{"formula": "Ga2SbB3As6", "sg": "P3m1, no. 156", "xc": "rev-vdW-DF2", "formation energy [eV atom⁻¹]": 0.24}
{"formula": "Zn2HfSnO6", "sg": "R3, no. 146", "case": "+1.6% (10-10) biaxial strain", "xc": "DFT-PBE", "volume per atom [Å³ per atom]": 12.1}
{"formula": "MgZnTe2", "sg": "P3m1", "xc": "PBE+D3(BJ)", "remark": "doubtful", "relative permittivity εr (electronic contribution, averaged over directions)": 7.155, "mean long-wavelength refractive index": 2.675}
{"formula": "ordered TaSi0.5Ge0.5", "sg": "Pmmm, no. 47", "case": "pressurized to 1.5 GPa", "xc": "DFT-PBE", "volume per atom [Å³ per atom]": 16.3}
{"formula": "Cs2SeBrF6", "sg": "Fm-3m, no. 225", "xc": "DFT-r2SCAN", "volume per atom [Å³ per atom]": 22.4}
{"formula": "Lu3NTe3", "sg": "P-62m, no. 189", "xc": "PET-OMat-S (machine-learned potential)", "lowest optical phonon frequency at Γ (imaginary shown as negative) [cm⁻¹]": 35.33}
{"formula": "iron palladium", "sg": "P63/mmc, no. 194", "xc": "SCAN", "electronic density of states near the Fermi level (within about 0.2 eV) [states/eV per atom]": 0.840, "mean Fermi speed [10⁵ m/s]": 3.532, "spin polarization near the Fermi level [%]": -68.46, "largest atomic spin magnetic moment [Bohr magnetons]": 3.098, "experiment": "FePd (CuAuI type, P4/mmm): ordered moment 2.85 μB (for Fe)"}
{"formula": "B12GeC2", "sg": "Cm, no. 8", "case": "+1.2% [001] uniaxial strain", "xc": "GLLB-SC", "remark": "doubtful", "me* [m0]": 0.42}